Calculated properties

Within DFT (PBEsol), diffusion of the Mo self-interstitial along the coincidence interface of tetragonal MoSi2(110) with bcc Ta(110) (matched at 3:7 surface cells, rotated by 24.7°, Ta strained by 1.4% and -3.1%) (remark: the same calculation in r2SCAN missed its lab check; an idealized interface; metastable, as the host can rebuild around the defect; the defect's lowest form includes an antisite, and might come apart) is found to have a segregation energy from the same defect in bulk MoSi2 (negative if bound) of -3.38 eV.
Within DFT (PBEsol), diffusion of the interstitial C along the coincidence interface of tetragonal MoSi2(110) with β-Si3N4(0001) (matched at 3:1 surface cells, rotated by 29.9°, Si3N4 strained by 3.1% and 2.8%) (remark: the same calculation in r2SCAN missed its lab check; an idealized interface) is found to have a segregation energy from the same defect in bulk MoSi2 (negative if bound) of -4.35 eV.
Within DFT (PBEsol), diffusion of the pair of substitutional P and a vacancy on Si sites along the coincidence interface of tetragonal MoSi2(110) with Si-terminated 3C-SiC(111) (matched at 4:9 surface cells, rotated by 0.1°, SiC strained by -2% and -2.3%) (remark: the same calculation in r2SCAN missed its lab check; an idealized interface) is found to have a segregation energy from the same defect in bulk MoSi2 (negative if bound) of -0.66 eV.